Relaxed structures from a DFT study of the aqueous cleavage of the Si-O bond of Si(OH)3-OAl(OH)2(H2O) (a cluster model of a silicate of Al) by acid hydrolysis with H3O⁺; 3 further explicit waters

They can include metastable forms and fragments. Learned potentials proposed many of the starting structures.

An intermediate (1 Al, 16 H, 11 O and 1 Si atoms, charge +1, singlet), relaxed in B3LYP-D4 in a continuum of water:
29
pbc="F F F"
O -0.649 -0.814 3.16
Al -0.029 -0.417 1.538
O -1.76 0.177 0.833
O -0.336 -2.231 0.891
O 0.735 -0.077 -0.164
Si 0.253 -0.192 -1.951
O -0.268 -0.242 -3.599
O -0.038 -1.83 -1.645
O 1.807 0.353 -2.257
O 1.796 -0.952 2.103
O 0.404 1.434 1.957
O -0.241 3.068 0.01
O -0.991 0.906 -1.572
H -1.263 -0.181 3.554
H -1.699 0.496 -0.11
H -1.157 -2.665 1.17
H -0.288 -2.268 -0.113
H 0.248 -0.808 -4.191
H 1.984 0.541 -3.19
H -0.499 2.391 -0.656
H 2.342 -1.473 1.49
H -0.48 -2.304 -2.364
H 1.853 -1.39 2.968
H 0.189 2.122 1.25
H 0.078 1.774 2.805
H -2.499 -0.449 0.884
H 0.512 3.539 -0.379
H -1.583 1.101 -2.315
H 1.58 0.391 -0.105

An intermediate (1 Al, 16 H, 11 O and 1 Si atoms, charge +1, singlet), relaxed in B3LYP-D4 in a continuum of water:
29
pbc="F F F"
O 1.722 -1.572 -1.082
Al 0.183 -0.798 -1.453
O -1.38 -1.45 -0.987
O 0.248 0.833 -2.342
O 0.304 0.206 0.182
Si -0.601 0.508 1.662
O -1.975 -0.261 1.238
O 0.448 -0.176 2.718
O -1.654 0.982 3.455
O 0.04 -1.601 -3.277
O -0.526 2.155 1.468
O -0.236 3.03 -1.121
O 2.371 -1.675 1.54
H 2.093 -2.199 -1.716
H -1.96 -1.891 -1.621
H 0.074 1.729 -1.867
H 0.076 0.931 -3.291
H -1.907 -0.759 0.37
H 1.163 -0.737 2.309
H -1.417 0.381 4.181
H 0.8 -1.52 -3.879
H -2.622 0.925 3.372
H 1.183 0.617 0.222
H -0.239 -2.532 -3.319
H -0.88 2.71 2.177
H 0.499 3.661 -1.172
H -0.328 2.804 -0.163
H 2.36 -2.6 1.83
H 2.16 -1.702 0.567

The products' complex (1 Al, 16 H, 11 O and 1 Si atoms, charge +1, singlet), relaxed in B3LYP-D4 in a continuum of water:
29
pbc="F F F"
O 1.199 0.856 -1.263
Al 0.019 1.112 0.266
O -1.169 1.759 1.682
O 0.935 -0.057 1.304
O -1.245 -0.047 -0.367
Si 0.865 -2.726 -0.953
O 1.352 -1.672 -2.152
O 1.117 -4.284 -1.378
O 1.748 -2.309 0.341
O 1.3 2.538 0.811
O -2.937 -0.203 1.731
O -0.733 2.627 -0.811
O -0.742 -2.596 -0.738
H 2.098 1.215 -1.187
H -1.882 1.096 1.921
H 0.548 -0.221 2.174
H 2.024 -4.598 -1.508
H 0.937 -1.757 -3.025
H 1.476 -1.422 0.766
H -1.634 2.924 -0.6
H 1.791 2.394 1.636
H 1.28 -0.057 -1.657
H 1.041 3.474 0.785
H -2.725 -0.951 2.31
H -2.42 -0.358 0.897
H -0.775 2.085 2.506
H -0.684 2.553 -1.779
H -1.024 -1.639 -0.586
H -1.758 0.265 -1.125

The reactants' complex (1 Al, 16 H, 11 O and 1 Si atoms, charge +1, singlet), relaxed in B3LYP-D4 in a continuum of water:
29
pbc="F F F"
O -2.871 -1.124 0.672
Al -1.17 -0.565 0.576
O -1.53 0.443 -1.076
O -1.6 1.069 1.655
O 0.563 -0.07 0.51
Si 1.62 1.074 0.777
O 2.956 0.651 1.633
O 2.205 1.599 -0.675
O 0.801 2.279 1.57
O -0.737 -1.48 2.314
O -0.725 -2.185 -0.412
O 0.884 -1.954 -2.473
O 0.577 0.762 -2.686
H -3.419 -0.745 1.37
H -2.328 0.194 -1.566
H -2.387 1.571 1.39
H 2.848 0.394 2.561
H -0.855 1.715 1.734
H 2.914 2.259 -0.708
H 1.263 3.031 1.968
H 0.186 -1.758 2.434
H -1.292 -2.237 2.562
H 1.244 1.185 -2.094
H 1.807 -2.162 -2.257
H -1.483 -2.714 -0.703
H 0.869 -0.982 -2.648
H -0.087 -2.121 -1.191
H 0.545 1.291 -3.498
H -0.797 0.581 -1.739
